regular Ga-O bond near the interface of amorphous SiO2 on β-Ga2O3(-201), 0.0 Å into the β-Ga2O3 from interface 1, total charge 0, reaction: Ga-O + NH3 → Ga-NH2 + H-O by DFT-r2SCAN (remark: one path at one site in one model; not checked against measurements) → relative energy of the initial state (zero: separated neutral site and NH3 gas molecule) 0.27 eV, apparent reaction barrier measured from the isolated neutral site and gaseous NH3 1.01 eV, final-state energy on the reaction path, measured from the unreacted neutral site and isolated NH3 0.66 eV
regular Si-Si bond near the SiO2/strained-Si0.5Ge0.5(001) interface (lattice-matched in plane to Si), 1.6 Å into the Si0.5Ge0.5 from interface 1, total charge 0, reaction: Si-Si + NH3 → Si-NH2 + H-Si by HISS (remark: one path at one site in one model; the bonds that change differ from those named; an end point may not be fully relaxed; the start differs between HSE06 and r2SCAN; not checked against measurements) → relative energy of the initial state (zero: separated neutral site and NH3 gas molecule) 0.36 eV
an O vacancy near the interface of SiO2 on the polar faces of 4H-SiC, 3.5 Å into the amorphous SiO2 from interface 1, the Si face, (0001), of 4H-SiC against SiO2, total charge 0, reaction: Si-Si + NH3 → Si-NH2 + H-Si by HISS (remark: one path at one site in one model; the bonds that change differ from those named; not checked against measurements) → relative energy of the initial state (zero: separated neutral site and NH3 gas molecule) -0.49 eV, final-state energy on the reaction path, measured from the unreacted neutral site and isolated NH3 -1.08 eV